## SiH4* → SiH3* + H* on Mo(110) precovered with 5.3 Cl/nm², surface cell area 1.12 nm²
r2SCAN+rVV10//rev-vdW-DF2 results
remark: not checked against measurements; the layer rearranges into a higher form than its reference, and a lower one may exist; it may split as it lands
ΔE_rxn (species adsorbed separately): -0.54 eV

## capacitor at V = 0 (film: wurtzite Al0.67Sc0.33N (0001), both electrodes: IrAl (001) with Al termination), 8 cation layers, cation-ordered alloy with the minority species in zigzag chains, CsCl-structured IrAl strained into lattice match with the film, sharp-interface monodomain model
PBEsol with a finer k-mesh on r2SCAN+rVV10 geometries results
remark: the same calculation in r2SCAN+rVV10 missed its lab check; the electrode is strained by up to 5.7%; a band edge may be pinned at the Fermi level; includes any change in the interface's bonding
change in electron barrier height on polarisation reversal (pointing away from the electrode minus towards it): -1.10 eV

## α-quartz SiO2, Ag_i center, μ_tot(q = 0) = 1 μB, μ_tot(q = -1) = 0 μB, q = 0 in a metastable atomic configuration
DD-r2SCAN results
remark: one charge is never the lowest (negative U); such values missed their lab check
Franck–Condon shift dFC in charge state 0, from the geometry of charge state -1: 1.20 eV
dimensionless Huang–Rhys coupling constant S for the defect relaxing in charge state 0 from its charge -1 geometry: 29
effective phonon energy ħΩ in charge state 0, along the 0/-1 configuration coordinate: 32 meV
Franck–Condon shift dFC in charge state -1, from the geometry of charge state 0: 1.32 eV
dimensionless Huang–Rhys coupling constant S for the defect relaxing in charge state -1 from its charge 0 geometry: 30
effective phonon energy ħΩ in charge state -1, along the 0/-1 configuration coordinate: 36 meV

## initially unpassivated aluminum (110) surface with oxygen adsorbed to an areal density of 4.4 atoms/nm², removal of one surface atom as Al(g), 0.90 nm² surface cell
RPBE//r2SCAN+rVV10 results
remark: not checked against measurements; a rebuilt layer, which a real surface needn't reach; an upper bound
energy of removal at the most favourable site found, using surface ligands where any are needed: 3.55 eV

## a-InGaZnO (In:Ga:Zn = 3:1:1), In atom (bonded to 6 O; 2.79 Å from the defect) at interstitial H (charge +1; as a hydroxyl; nearest metals In at 2.6 Å, Zn at 2.7 Å, In at 2.7 Å, Ga at 2.7 Å and In at 2.8 Å)
r²SCAN results
remark: not checked against measurements; a learned potential made the glass; without the cell's charged background, about 0.2 eV higher per unit of positive charge; with the core hole its sign may differ
initial-state In 1s binding energy relative to the average for indium in the defect-free film: 0.79 eV
change in the atom's initial-state In 1s binding energy on introducing the defect: 0.19 eV

## ZnInGaO4 (R3m, rhombohedral), W_In center, ordered model, q = +3, n_def = 1×10²⁰ cm⁻³, T = 300 K, BTE-RTA without phonon-carrier scattering
HSE06 (partly with r2SCAN force constants) + T-matrix and Boltzmann transport results
remark: the same calculation in r2SCAN missed its lab check on dopants that give free carriers; the defect's scattering is probably a little low; the change in the bonds probably reaches beyond the atoms calculated; the real, disordered material conducts heat much less well
frequency at which the cumulative κL reaches 50% of its total: 1.2 THz
phonon mean-free-path threshold below which 50% of heat conduction occurs: 260 nm

## adsorbed CH3CNHCH3 on Ir(111)
rev-vdW-DF2 results
net charge of the adsorbed species by Bader analysis: -0.03 e
Δφ on adsorption at 1.03 nm² per adsorbate: -1.17 eV
harmonic ν_max of the adsorbate: 3279 cm-1

## breaking of the germanium–germanium bond in Ge(GeH3)(OH)2-GeH3 (a molecular model of germanium) by H3PO4-assisted reaction with liquid water, adduct-free direct pathway, 1 M etchant, 3 added explicit waters
PBE0-D3(BJ)/SMD//B3LYP-D4 results
remark: this method missed its lab check
relative Gibbs energy of the pre-reactive complex (25 °C, separated reactants as zero): 4.8 kJ mol⁻¹
relative Gibbs energy ΔG of the intermediate (bond cleaved, incoming group bound to the central atom, 25 °C, separated reactants as zero): 129.0 kJ mol⁻¹
Gibbs free energy of TS2 (2 H transfers) relative to the separated reactants at 25 °C: 131.7 kJ mol⁻¹
ΔG of the product complex vs. separated reactants (25 °C): 11.3 kJ mol⁻¹

## O_i in a-In-Ga-Zn-O (In:Ga:Zn = 10:1:1), at a site where it rests at charge 0 as a peroxide ion, with O bonded to Ga at 1.86 Å, In at 2.40 Å, and O bonded to Zn at 2.19 Å, In at 2.20 Å, In at 2.22 Å, Fermi level at the conduction band minimum, against ½O2
DD-PBE0 results
remark: a learned potential made the glass; not checked against measurements, and a related check on crystals missed; one site in one model
defect formation energy E^f[X^q] for q = 0: 1.00 eV
defect formation energy E^f[X^q] for q = -2: -1.44 eV

## β-Si3N4 (P6_3/m, hexagonal), N_i center, charge 0, spin 1/2, about Cs symmetry, nucleus: Si with 4 N at 1.70 to 1.71 Å, 2.81 Å from the atom with the most spin
PBEsol on HSE06 geometries results
Voronoi spin population of the atom: 0.010 electrons

## one HF molecule on free-standing pristine monolayer 1H-MoS2
RPBE-D3(0) on r2SCAN+rVV10 geometries results
remark: r2SCAN+rVV10 missed its lab check on the few such cases measured
adsorption energy E_ads in the physisorbed state (negative when bound): -0.150 eV

## the reaction Ti(CH3)(Cp)* → Ti(CH3)* + (Cp)* on Si-terminated C54-TiSi2(111)
harmonic transition-state theory on RPBE//rev-vdW-DF2 results
remark: the surface itself rearranges
log10 of the site-normalized backward rate constant in s⁻¹ at unit coverages, 300 °C: 5.2

## stepped silicon (001)-(2×1) surface, rebonded SB edge structure, all other surface sites capped by H, reaction Si3H8(g) → SiH(SiH3)2* + H* (dissociative adsorption) at the two atoms of the upper terrace's last dimer (bare Si and bare Si), 4.73 nm² surface cell
HSE06-D3(BJ)//r2SCAN+rVV10 with a ωB97M-V cluster correction results
remark: r2SCAN+rVV10 missed its lab check on barriers
Ea from the adsorbed state: 0.31 eV
apparent activation energy (TS relative to the separated reactants): -0.29 eV
activation energy of the reverse reaction: 2.39 eV
overall barrier height, largest energy difference between any state and a later, higher one: 0.31 eV

## gaseous BH2(OH2), name: aquadihydridoboron
ωB97X-D3(BJ) results
remark: the neutral has a lower form
zero-point energy: 1.213 eV
minimum harmonic frequency ω_min: 209 cm-1
largest harmonic wavenumber: 3887 cm-1

## a-GaZnO (Ga:Zn = 2:1), O atom (bonded to 3 Ga; 2.65 Å from the defect) at an O vacancy holding one H (charge -1; as H on metal; the missing O was bonded to 3 Ga; nearest metals Ga at 1.9 Å, Ga at 1.9 Å, Ga at 2.3 Å, Zn at 3.2 Å and Ga at 3.3 Å)
r²SCAN results
remark: not checked against measurements; a learned potential made the glass; metals trap two of the electrons, and in HSE06 such forms are almost never as stable as charge +1; without the cell's charged background, about 0.2 eV higher per unit of positive charge; with the core hole its sign may differ
initial-state O 1s binding energy relative to the average for oxygen in the defect-free film: 0.14 eV
change in the atom's initial-state O 1s binding energy on introducing the defect: -0.13 eV

## gaseous SiMe3(NH2)⁺, doublet, cation of: aminotrimethylsilane
ωB97X-D3(BJ) results
highest Hirshfeld spin population on one methyl ligand: 0.13
Hirshfeld spin density on the amido ligand: 0.80